First-principles data

## AlCu (R3̄m, rhombohedral)
rSCAN results
DOS near EF (about ±0.2 eV): 0.293 states/eV per atom
mean carrier speed at the Fermi energy: 9.806 10⁵ m/s